{"compound": "BaSrTa2O6", "space_group": "Fm-3m", "method": "r²SCAN", "density [g/cm³]": 8.46, "cohesive energy [eV/atom]": 6.81, "states at Fermi level [per eV per atom]": 0.225}
{"compound": "Mg4Sb2O9", "space_group": "P-3c1", "method": "DD-r2SCANH with spin-orbit coupling", "excess of the least direct gap over the band gap by DD-r2SCANH [eV]": 0.00}